Calculated properties

1. a free-standing (112) film of 8 cation layers cut from tetragonal (P42/nmc) Hf0.5Zr0.5O2, indexed on a 3.6 × 3.6 × 5.2 Å cell, Hf and Zr in alternate planes, with 1 × (O replaced by NH) on each face per 37 Å² cell: HSE06 on r2SCAN+rVV10 geometries (remark: this method missed its lab check; it may have no barrier to the lower form; sensitive to the arrangement of H; only metastable; the k-mesh can miss a band edge) ionisation energy (from the bulk band edge, mean of both faces) 7.21 eV
2. (10-10) slab in vacuum with 6 cation layers cleaved from bulk wurtzite AlN (space group P6_3mc), 3×2, bare, 1 In for Al per cell (92 Å²), dopants in the cation layer just beneath the outermost one: one-shot HSE06 on r2SCAN+rVV10 orbitals and geometries (remark: not checked against measurements; the k-mesh can miss a band edge) ionisation energy (face near the dopants) 6.37 eV, ionisation energy (far face) 6.45 eV, electron affinity (face near the dopants) 2.53 eV, electron affinity (far face) 2.61 eV, theoretical band gap (counting any surface states) 3.8 eV
3. (10-10) slab in vacuum with 6 cation layers cleaved from bulk wurtzite ZnO (space group P6_3mc), In,N co-doped 2×1 cell, 1 In on Zn and 1 N on O per 34 Å² cell, bare, dopants in the outermost cation layer: r2SCAN+rVV10 (remark: not checked against measurements; the k-mesh can miss a band edge) ionisation energy (face near the dopants) 5.82 eV, ionisation energy (far face) 5.90 eV, electron affinity (face near the dopants) 4.76 eV, electron affinity (far face) 4.84 eV, theoretical band gap (counting any surface states) 1.1 eV
4. a free-standing (-111) film of 6 cation layers cut from monoclinic (P21/c) ZrO2, bare, doped with 2 Sc for Zr and 1 O vacancy per 44 Å² cell, dopants in the second cation layer: one-shot HSE06 on r2SCAN+rVV10 orbitals and geometries (remark: not checked against measurements; includes a move of the O vacancy to the surface; the k-mesh can miss a band edge) ionisation energy (face near the dopants) 6.96 eV, ionisation energy (far face) 7.59 eV, electron affinity (face near the dopants) 1.83 eV, electron affinity (far face) 2.46 eV, theoretical band gap (counting any surface states) 5.1 eV
5. slab model of the orthorhombic Pca21 HfO2 (100) surface (free-standing, 6 cation layers), polar axis [001], replacements of 3 O by 2 N, 1 per side per 25 Å² cell: one-shot HSE06 on r2SCAN+rVV10 orbitals and geometries (remark: not checked against measurements; the k-mesh can miss a band edge) ionisation energy (mean of both faces) 7.60 eV, electron affinity (mean of both faces) 3.07 eV
6. a free-standing (001) film of 6 cation layers cut from monoclinic (P21/c) ZrO2, 2×1 cell, bare, doped with 2 Gd for Zr and 1 O vacancy per 54 Å² cell, dopants in the outermost cation layer: r2SCAN+rVV10 (remark: not checked against measurements; the k-mesh can miss a band edge; 4f levels left out) ionisation energy (face near the dopants) 6.61 eV, ionisation energy (far face) 7.84 eV, electron affinity (face near the dopants) 2.62 eV, electron affinity (far face) 3.85 eV, theoretical band gap (counting any surface states) 4.0 eV
7. a free-standing (-111) film of 6 cation layers cut from monoclinic (P21/c) ZrO2, with 2 H2O taken up on each face, doped with 1 La for Zr and 1 interstitial H per 44 Å² cell, dopants in the outermost cation layer: one-shot HSE06 on r2SCAN+rVV10 orbitals and geometries (remark: not checked against measurements; sensitive to the arrangement of H; the k-mesh can miss a band edge) ionisation energy (face near the dopants) 6.66 eV, ionisation energy (far face) 7.33 eV, electron affinity (face near the dopants) 1.28 eV, electron affinity (far face) 1.95 eV, theoretical band gap (counting any surface states) 5.4 eV
8. unsupported 10-cation-layer slab model of the (11-20) surface of α-Ga2O3 (corundum, R-3c), Miller indices referred to a 5.0 × 5.0 × 13.4 Å cell, clean surface: one-shot HSE06 on r2SCAN+rVV10 orbitals and geometries (remark: this method missed its lab check; the k-mesh can miss a band edge) ionisation energy (from the bulk band edge, mean of both faces) 9.10 eV
9. slab model of the orthorhombic Pca21 ZrO2 (101) surface (free-standing, 8 cation layers), top and bottom surfaces each with 1 NH replacing oxygen per 37 Å² cell, polar direction c: r2SCAN+rVV10 (remark: not checked against measurements; it may have no barrier to the lower form; sensitive to the arrangement of H; only metastable; the k-mesh can miss a band edge) ionisation energy (polarization's positive face) 4.59 eV, electron affinity (polarization's negative face) 3.41 eV, theoretical band gap (counting any surface states) 2.8 eV
10. (0001) slab in vacuum with 7 cation layers cleaved from bulk wurtzite GaN (space group P6_3mc), p(2×2), +P face capped with 3 OH⁻ and −P face with 3 H⁺, 1 Al on Ga sites per 35 Å², dopants in the central layers: one-shot HSE06 on r2SCAN+rVV10 orbitals and geometries (remark: not checked against measurements; sensitive to the arrangement of H; the k-mesh can miss a band edge) ionisation energy (polarization's positive face) 5.71 eV, ionisation energy (polarization's negative face) 4.70 eV, electron affinity (polarization's positive face) 2.62 eV, electron affinity (polarization's negative face) 1.61 eV, theoretical band gap (counting any surface states) 3.1 eV
11. free-standing (001) slab of monoclinic (P21/c) Hf0.5Zr0.5O2 with 6 cation layers, Hf/Zr alternating planes, 2×1 cell, bare surfaces, 1 Mg_Hf and 1 V_O per 53 Å² cell, dopants in the central layers: r2SCAN+rVV10 (remark: not checked against measurements; the k-mesh can miss a band edge) ionisation energy (face with the higher vacuum level before doping) 8.12 eV, ionisation energy (face with the lower vacuum level before doping) 7.34 eV, electron affinity (face with the higher vacuum level before doping) 4.04 eV, electron affinity (face with the lower vacuum level before doping) 3.27 eV, theoretical band gap (counting any surface states) 4.1 eV
12. unsupported 6-cation-layer slab model of the (100) surface of cubic fluorite CeO2 (Fm-3m), 1 O removed per 29 Å² of each surface, with 2 F added in place of each: HSE06 on r2SCAN+rVV10 geometries (remark: this method missed its lab check; the k-mesh can miss a band edge) ionisation energy (from the bulk band edge, mean of both faces) 8.68 eV